{"compound": "BBO (BaB2O4)", "space_group": "R3c", "system": "ε_[0001] = +2%, uniaxial", "method": "PBEsol", "remark": "without LO-TO splitting", "highest phonon wavenumber at q = 0 (without LO–TO splitting) [cm⁻¹]": 1517}
{"compound": "Rh2CrCd", "space_group": "P4/mmm", "method": "HSE06", "remark": "without LO-TO splitting", "highest phonon wavenumber at q = 0 (without LO–TO splitting) [cm⁻¹]": 310}
{"compound": "CuSrCa2O4", "space_group": "Cmmm", "method": "SevenNet-l3i5 (machine-learned potential)", "remark": "without LO-TO splitting", "highest phonon wavenumber at q = 0 (without LO–TO splitting) [cm⁻¹]": 723}
{"compound": "Cu4PbCaO6", "space_group": "Pmm2", "method": "MACE-MPA-0 (machine-learned potential)", "remark": "without LO-TO splitting", "highest phonon wavenumber at q = 0 (without LO–TO splitting) [cm⁻¹]": 554}
{"compound": "ReKF6", "space_group": "Fm-3m", "method": "PBEsol", "remark": "without LO-TO splitting", "highest phonon wavenumber at q = 0 (without LO–TO splitting) [cm⁻¹]": 678}
{"compound": "ZnBa3O4", "space_group": "Amm2", "method": "PBEsol", "remark": "without LO-TO splitting", "highest phonon wavenumber at q = 0 (without LO–TO splitting) [cm⁻¹]": 481}
{"compound": "Al9Cu4Rh2", "space_group": "P-3m1", "method": "SevenNet-0 (machine-learned potential)", "remark": "without LO-TO splitting", "highest phonon wavenumber at q = 0 (without LO–TO splitting) [cm⁻¹]": 331}
{"compound": "Ga2Si2O7", "space_group": "C2/m", "method": "SevenNet-l3i5 (machine-learned potential)", "remark": "without LO-TO splitting", "highest phonon wavenumber at q = 0 (without LO–TO splitting) [cm⁻¹]": 1192}
{"compound": "AlB7P6As2", "space_group": "P3m1", "method": "MACE-MPA-0 (machine-learned potential)", "remark": "without LO-TO splitting", "highest phonon wavenumber at q = 0 (without LO–TO splitting) [cm⁻¹]": 543}
{"compound": "ordered Cd0.2Hg0.8Se0.4Te0.6", "space_group": "I-4m2", "method": "Stillinger-Weber (force field)", "remark": "without LO-TO splitting", "highest phonon wavenumber at q = 0 (without LO–TO splitting) [cm⁻¹]": 204}
{"compound": "dhcp aluminum", "space_group": "P6_3/mmc", "system": "+1.5% isotropic strain within the (0001) plane", "method": "r2SCAN", "remark": "without LO-TO splitting", "highest phonon wavenumber at q = 0 (without LO–TO splitting) [cm⁻¹]": 346}
{"compound": "WNbZr10", "space_group": "P-1", "method": "PET-OMat-S (machine-learned potential)", "remark": "without LO-TO splitting", "highest phonon wavenumber at q = 0 (without LO–TO splitting) [cm⁻¹]": 176}
{"compound": "Pd3Y2In", "space_group": "P4/mmm", "method": "HSE06", "remark": "without LO-TO splitting", "highest phonon wavenumber at q = 0 (without LO–TO splitting) [cm⁻¹]": 166}
{"compound": "Ni2Co3Fe", "space_group": "Cmmm", "method": "EAM (force field)", "remark": "without LO-TO splitting", "highest phonon wavenumber at q = 0 (without LO–TO splitting) [cm⁻¹]": 314}
{"compound": "InTiF6", "space_group": "R-3m", "method": "SevenNet-l3i5 (machine-learned potential)", "remark": "without LO-TO splitting", "highest phonon wavenumber at q = 0 (without LO–TO splitting) [cm⁻¹]": 593}
{"compound": "C6H13ClN2", "space_group": "Cmc2_1", "system": "at 2 GPa", "method": "MACE-MPA-0+D3(BJ) (machine-learned potential)", "remark": "doubtful: it relaxed to a cell whose proportions differ from the given one's by over 8%; without LO-TO splitting", "highest phonon wavenumber at q = 0 (without LO–TO splitting) [cm⁻¹]": 3088}
{"compound": "ZnPb3STe3", "space_group": "R3m", "method": "HSE06", "remark": "without LO-TO splitting", "highest phonon wavenumber at q = 0 (without LO–TO splitting) [cm⁻¹]": 302}
{"compound": "In2AlCu3Co6", "space_group": "C2/m", "method": "PET-OMat-S (machine-learned potential)", "remark": "without LO-TO splitting", "highest phonon wavenumber at q = 0 (without LO–TO splitting) [cm⁻¹]": 340}
{"compound": "Hf3RhFe2Al3", "space_group": "P-62m", "method": "MACE-MPA-0 (machine-learned potential)", "remark": "without LO-TO splitting", "highest phonon wavenumber at q = 0 (without LO–TO splitting) [cm⁻¹]": 289}
{"compound": "Co2O3", "space_group": "Ia-3", "method": "SevenNet-0 (machine-learned potential)", "remark": "without LO-TO splitting", "highest phonon wavenumber at q = 0 (without LO–TO splitting) [cm⁻¹]": 377}
{"compound": "Al2Ir2FeMnHf2", "space_group": "P-4m2", "method": "PET-OMat-S (machine-learned potential)", "remark": "without LO-TO splitting", "highest phonon wavenumber at q = 0 (without LO–TO splitting) [cm⁻¹]": 312}
{"compound": "In2PAs", "space_group": "P3m1", "method": "PBEsol", "remark": "without LO-TO splitting", "highest phonon wavenumber at q = 0 (without LO–TO splitting) [cm⁻¹]": 319}
{"compound": "ZnAgCr4Se8", "space_group": "F-43m", "method": "PET-OMat-S (machine-learned potential)", "remark": "without LO-TO splitting", "highest phonon wavenumber at q = 0 (without LO–TO splitting) [cm⁻¹]": 283}
{"compound": "Ni5AuPt4", "space_group": "P4/mmm", "method": "EAM (force field)", "remark": "without LO-TO splitting", "highest phonon wavenumber at q = 0 (without LO–TO splitting) [cm⁻¹]": 243}